First-principles data

crystal  method  remark  standard deviation over sites beside voids of the energy as two hydroxyls less that as the whole molecule [eV]
one added water molecule (whole or as two hydroxyls) in amorphous In-Ga oxide (In:Ga = 1:2)  HSE06  a learned potential made the glass; not checked against measurements, and a related check on crystals missed  0.52
H2O impurity (one molecule, intact or as two OH) in amorphous 3:2:1 In-Ga-Zn oxide  HSE06  a learned potential made the glass; not checked against measurements, and a related check on crystals missed  0.38
one H2O molecule incorporated in a-InGaZnO4 (intact or as two OH groups)  r²SCAN  a learned potential made the glass; not checked against measurements, and a related check on crystals missed  0.14
one added water molecule (whole or as two hydroxyls) in amorphous In-Ga oxide (In:Ga = 3:1)  HISS  a learned potential made the glass; not checked against measurements, and a related check on crystals missed  0.54